DFT results

Formula & Space group & Method & Energy relative to the composition-weighted average of BaCaSn and SrCaSn in their Pnma forms [meV atom⁻¹] \\
\hline
Ba3SrCa4Sn4 & No. 6 & DFT (PBEsol) & 2.129 \\